Task: estimate the HSE06@PBE result for WHfO5 in I4mm.
Answer: calculated VBM–CBM gap 3.27 eV

Q: What does PBEsol give for AlY2As3 in P-6m2?
A: The density of states N(E) averaged over approximately EF ± 0.2 eV is 0.205 states/eV per atom.

Q: What does PBE give for Al3CoAg in R3m?
A: The density of states N(E) averaged over approximately EF ± 0.2 eV is 0.654 states/eV per atom, the spin polarization P close to the Fermi level is -34.01 %, the maximum local spin moment is 1.067 Bohr magnetons, the Drude plasma energy ħω_p averaged over directions is 6.138 eV, the basal-plane Drude plasma energy ħω_p is 6.169 eV and the Drude plasma frequency for light polarized along c is 6.076 eV.

Q: What does mBJ give for ZnNaCO3F in P-6m2 (at 4 gigapascals) (remark: doubtful)?
A: The direction-averaged hole mass mh (harmonic mean) is 4.118 m0.

Task: estimate the SevenNet-0 (machine-learned potential) result for Bi4PO4Cl in C2/m.
Answer: ΔHf -0.96 eV per atom

Task: estimate the PBEsol result for hafnium germanate (HfGeO4) in Pmn2_1.
Answer: CBM effective mass 0.36 m0

Q: What does PET-OMAD-S (machine-learned potential) give for Ru3Sb4 in C2/m (+2.25% uniaxial strain along [010])?
A: The atomic volume is 19.5 Å3/atom.

Q: What does r2SCAN+D4 give for high quartz (silicon dioxide)?
A: The ΔHf is -3.08 eV per atom.
Experimentally, SiO2 (low quartz (α-quartz), P3121) has a formation enthalpy of -910.9 kJ/mol (298 K).